Crystal, Space group, System, Theory, Remark, Result
(Sr0.375Ca0.625)2SiO4, "P21/c, monoclinic", configurationally random alloy, DFT-HSE06, -, theoretical fundamental gap including spin–orbit effects 6.38 eV; theoretical band-gap bowing 0.70 eV
CdZnS (Cd content 62.5%), "P63mc, hexagonal", configurationally random alloy, DFT-HSE06, -, theoretical fundamental gap including spin–orbit effects 2.54 eV; theoretical band-gap bowing 0.68 eV
ZnSeS (S content 36.4%), "F-43m, cubic", configurationally random alloy, DFT-HSE06, -, theoretical fundamental gap including spin–orbit effects 2.60 eV; theoretical band-gap bowing 0.35 eV
AgAl0.5Ga0.5Se2, "I-42d, tetragonal", configurationally random alloy, DFT-HSE06, -, theoretical fundamental gap including spin–orbit effects 1.78 eV; theoretical band-gap bowing 0.19 eV
In1.25Al0.75O3, R-3c, random alloy, DFT-HSE06, -, theoretical fundamental gap including spin–orbit effects 3.57 eV
Ge0.5Ti0.5O2, "P42/mnm, tetragonal", configurationally random alloy, DFT-HSE06, -, theoretical fundamental gap including spin–orbit effects 3.33 eV
SrHf0.125Sn0.875O3, "I4/mcm, tetragonal", configurationally random alloy, DFT-HSE06, "The cell didn't keep the structure that is given, since the atoms of one kind of site moved 0.32 Å together, so its values are those of a distorted form", theoretical fundamental gap including spin–orbit effects 3.89 eV; theoretical lowest direct bandgap 4.04 eV
Bi0.5La1.5O2Te, I4/mmm, random alloy, DFT-HSE06, -, theoretical fundamental gap including spin–orbit effects 1.76 eV
(Lu0.75In0.25)2Si2O7, "C2/m, monoclinic", configurationally random alloy, DFT-HSE06, -, theoretical fundamental gap including spin–orbit effects 5.58 eV; theoretical band-gap bowing 2.32 eV; E_g bowing b including spin-orbit effects 2.40 eV
Mg2Ge0.114Si0.886, "Fm-3m, cubic", configurationally random alloy, DFT-HSE06, -, theoretical fundamental gap including spin–orbit effects 0.53 eV; theoretical band-gap bowing 0.02 eV
Ta2GaC MAX phase, "P63/mmc, hexagonal", -, DFT-r2SCAN, -, theoretical fundamental gap including spin–orbit effects 0.00 eV
Se1 Ta1, "R-3m, rhombohedral", -, r2SCAN+rVV10, -, theoretical fundamental gap including spin–orbit effects 0.00 eV